Computed values

compound; system; method; remark; back-reaction barrier, Eb,rev [eV]
unsaturated bond on a Ge atom bonded to three other Ge atoms, close to the interface of GeO2 on Ge(001); 1.5 Å into the Ge from interface 2, total charge 0, reaction: Ge• + H2O → Ge-OH + H; LC-ωPBE; "one path at one site in one model; the end is hardly a minimum; the climb out of an intermediate well exceeds this barrier; more than one step, with one saddle converged; not checked against measurements"; 0.09